| Compound | Method | Adatom–Cu bond length (shortest) at the most stable site [Å] | Adsorption height at the most stable site, measured from the clean surface's topmost atom [Å] | Bader charge at the lowest-energy site [e] | Absolute Hirshfeld spin moment of the adatom at its most stable site [μB] |
|---|---|---|---|---|---|
| a single Hf adatom on Cu(100) | r2SCAN+rVV10 | 2.50 | 1.74 | 1.08 | 0.00 |